Calculated properties

When a two-dimensional crystal of Mo$_2$S$_2$SeTe (strained +1.6% along both in-plane axes) is calculated with DFT (LDA), the electron effective mass is 0.51 electron masses.
When C12H16CdN2S8 (C2/m) is calculated with r2SCAN+D3(BJ)-ATM (remark: doubtful), the electron effective mass is 1.78 electron masses.
When BeCdHgSe3 (Cm) is calculated with DFT-r2SCAN, the electron effective mass is 0.11 electron masses.
When Sc$_2$Se$_3$ (R$\bar{3}$) is calculated with DFT-PBEsol, the electron effective mass is 0.95 electron masses.
When Ba$_2$Al$_2$O$_5$ (P4/mmm) (under 20 GPa) is calculated with vdW-DF2, the electron effective mass is 0.68 electron masses.
We ran HLE17 on In2PbF4 (I4/mmm) and found that its electron effective mass is 0.40 electron masses.
When PbZnS$_2$ (I$\bar{4}$2d) is calculated with DFT-r2SCAN (remark: doubtful), the electron effective mass is 0.45 electron masses.
When C$_{12}$H$_{12}$N$_2$Se$_2$ (P$\bar{1}$) is calculated with GLLB-SC, the electron effective mass is 2.14 electron masses.
We ran optB86b-vdW on Ce$_2$TiO$_6$ (P$\bar{3}$m1) (remark: doubtful) and found that its electron effective mass is 4.04 electron masses.
We ran mBEEF on BaSc$_2$Te$_4$O$_{12}$ (P$\bar{1}$) and found that its electron effective mass is 1.55 electron masses.
We ran DFT-HSE06 on Cs2MnBr4 (I4/mmm) (remark: not the ground state) and found that its electron effective mass is 0.38 electron masses.
When C$_{12}$H$_{16}$NiO$_2$S$_8$ (P$\bar{1}$) is calculated with HSE06+D3(BJ), the electron effective mass is 2.12 electron masses.
When CO$_2$ (R$\bar{3}$c) (under 0.5 GPa) is calculated with HSE06+D3, the electron effective mass is 0.70 electron masses.
When LaPtSbO$_6$ (P$\bar{3}$1c) is calculated with DFT-PBEsol, the electron effective mass is 2.67 electron masses.
We ran BLYP+D3 on CsRbAg2SSe (Amm2) and found that its electron effective mass is 0.45 electron masses.
We ran TASK on SrSiCl$_6$ (Fm$\bar{3}$m) (remark: doubtful) and found that its electron effective mass is 0.64 electron masses.
We ran rev-vdW-DF2 on SO2 (Cc) and found that its electron effective mass is 3.07 electron masses.
When SiH$_8$ (I$\bar{4}$m2) (under 0.5 GPa) is calculated with HSE06+D3 (remark: doubtful), the electron effective mass is 0.77 electron masses.
When CaPdO3 (P63mc) is calculated with TASK (remark: doubtful), the electron effective mass is 4.54 electron masses.
When MgZn$_6$S$_6$Se (R3m) (under 1.5 GPa) is calculated with SG4, the electron effective mass is 0.16 electron masses.
We ran DFT-r2SCAN on CaPb$_2$Hf$_3$O$_9$ (Cmmm) and found that its electron effective mass is 0.58 electron masses.
When RbLaO$_2$ (R$\bar{3}$m) is calculated with MS2, the electron effective mass is 0.68 electron masses.
We ran DFT-PBEsol on ordered PbS0.25Se0.25Te0.5 (Imma, no. 74) and found that its electron effective mass is 0.12 electron masses.
We ran DFT-r2SCAN on MgCd$_2$Zn$_4$Te$_7$ (R3m) ((0001) biaxial strain, ε$_∥$ = +1.5%, ε$_⊥$ = 0) and found that its electron effective mass is 0.11 electron masses.
We ran DFT-PBEsol on YLuAl2O6 (No. 123) and found that its electron effective mass is 0.44 electron masses.
When NaLiZnO$_2$ (P3m1) (-1.2% uniaxial strain parallel to [0001]) is calculated with vdW-DF, the electron effective mass is 0.28 electron masses.
We ran DFT (LDA) on SiSSe (P2$_1$/c) (-2% uniaxial strain parallel to [001]) (remark: doubtful) and found that its electron effective mass is 0.57 electron masses.
When Y$_2$ZnSnO$_6$ (C2/m) (same cell size and shape as Y$_2$ZnPtO$_6$) is calculated with DFT-r2SCAN, the electron effective mass is 0.45 electron masses.
We ran DFT-PBEsol on MnZnGa$_4$O$_8$ (F$\bar{4}$3m) and found that its electron effective mass is 0.21 electron masses.
We ran rev-vdW-DF2 on Pd$_2$GeS$_6$ (C2/m) and found that its electron effective mass is 0.73 electron masses.
When CsKInBi (R3m) (at 2 GPa) is calculated with DFT-PBEsol, the electron effective mass is 0.39 electron masses.
When Be$_4$CdSe$_5$ (P3m1) is calculated with GLLB-SC, the electron effective mass is 0.47 electron masses.